Simulation summary

MACE-MPA-0+D3(BJ) (machine-learned potential) gives K₂HfZrO₆ (Cm) a Hill shear modulus of 42.91 GPa, a Hill-averaged Young's modulus of 112.5 GPa, a maximum phonon frequency at Γ (simulation cell) of 972.3 cm⁻¹, an energy relative to the composition-weighted average of KHfO₃ and KZrO₃ in their C2/m forms of -1.156 meV atom⁻¹, an isotropic Poisson ratio (VRH) of 0.311 and a polycrystalline P-wave velocity of 5.565 km s⁻¹. MACE-MPA-0 (machine-learned potential) predicts that La3Al3Ga2SnO14 (P321) has a Hill shear modulus of 40.26 GPa, a Hill-averaged Young's modulus of 109.2 GPa, a single-crystal elastic constant C11 of 165.8 GPa, a single-crystal elastic constant C12 of 102.8 GPa, a single-crystal elastic constant C13 of 92.47 GPa and a single-crystal elastic constant C33 of 242.1 GPa. EAM (force field) predicts that Fe₄CoNi₁₅ (P4/mmm) has a Hill shear modulus of 72.01 GPa, a Hill-averaged Young's modulus of 188.4 GPa, a single-crystal elastic constant C11 of 209.6 GPa, a single-crystal elastic constant C12 of 140.4 GPa, a single-crystal elastic constant C13 of 140.7 GPa and a single-crystal elastic constant C33 of 209.1 GPa. PET-MAD-S 1.6 (machine-learned potential) gives Ti₈AlSb₂ (C2/m) a Hill shear modulus of 39.48 GPa, a Hill-averaged Young's modulus of 103.9 GPa, an isotropic Poisson ratio (VRH) of 0.315, a polycrystalline P-wave velocity of 5.165 km s⁻¹, a shear sound speed (polycrystalline) of 2.682 km s⁻¹ and a Debye temperature (elastic) of 341.1 K. PET-MAD-S 1.6+D3(BJ) (machine-learned potential) gives KRbGeI₄ (Cmcm) a Hill shear modulus of 6.74 GPa, a Hill-averaged Young's modulus of 17.64 GPa, a maximum phonon frequency at Γ (simulation cell) of 153.8 cm⁻¹, an isotropic Poisson ratio (VRH) of 0.308, a polycrystalline P-wave velocity of 2.498 km s⁻¹ and a shear sound speed (polycrystalline) of 1.317 km s⁻¹. MACE-MPA-0 (machine-learned potential) predicts that Ta₅VN₁₀ (Amm2) has a Hill shear modulus of 90.97 GPa, a Hill-averaged Young's modulus of 240.6 GPa, a maximum phonon frequency at Γ (simulation cell) of 817.1 cm⁻¹, an isotropic Poisson ratio (VRH) of 0.322, a polycrystalline P-wave velocity of 6.197 km s⁻¹ and a shear sound speed (polycrystalline) of 3.174 km s⁻¹. PET-OMat-S (machine-learned potential) gives Ru₂Ni₂Cu₃ (R3m) a Hill shear modulus of 83.64 GPa, a Hill-averaged Young's modulus of 219.0 GPa, a single-crystal elastic constant C11 of 338.7 GPa, a single-crystal elastic constant C12 of 145.3 GPa, a single-crystal elastic constant C13 of 108.3 GPa and a single-crystal elastic constant C33 of 322.8 GPa. MACE-MPA-0 (machine-learned potential) gives IrCo7Ni2 (C2/m) a Hill shear modulus of 113.3 GPa, a Hill-averaged Young's modulus of 289.4 GPa, an isotropic Poisson ratio (VRH) of 0.278, a polycrystalline P-wave velocity of 5.923 km s⁻¹, a shear sound speed (polycrystalline) of 3.287 km s⁻¹ and a Debye temperature (elastic) of 483.8 K.